Calculated properties

[r²SCAN] SrCaGeS4 [P21/m]: electron effective mass = 0.90 electron masses
[r²SCAN+rVV10] InSb₂S₄F [C2/m]: electron effective mass = 0.40 electron masses
[r²SCAN+rVV10] RbTl₃Ce₂S₆ [C2/m]: electron effective mass = 20.00 electron masses
[r²SCAN+U] MnCr₂SnO₆ [R3]: electron effective mass = 1.70 electron masses
[r²SCAN] Ag2Cr3TaS8 [P1]: electron effective mass = 4.50 electron masses
[r²SCAN] K₂Ga₄O₇ [P-31m]: electron effective mass = 0.33 electron masses
[r²SCAN] La₂TiVS₆ [P2₁/c]: electron effective mass = 1.90 electron masses
[r²SCAN] barium carbide (BaC₂) [C2/c]: electron effective mass = 0.54 electron masses
[r²SCAN] CsTlGeF₆ [P312]: electron effective mass = 1.10 electron masses
[r²SCAN+U+rVV10] RbCuMnCl₅ [C2/c]: electron effective mass = 1.80 electron masses
[r²SCAN+U+rVV10] RbNiAsBr₆ [P312]: electron effective mass = 17.00 electron masses
[r²SCAN+U] manganese selenate (MnSeO₄) [Pnma]: electron effective mass = 0.52 electron masses
[r²SCAN+rVV10] NaY2US6 [R3]: electron effective mass = 7.60 electron masses
[r²SCAN+rVV10] Al₂Te₅ [C2/m]: electron effective mass = 0.45 electron masses
[r²SCAN+U] Rb₂MnSbF₆ [I4/mmm]: electron effective mass = 10.00 electron masses
[r²SCAN+U] apatite-type Ba₅Mn₃O₁₂Cl: electron effective mass = 11.00 electron masses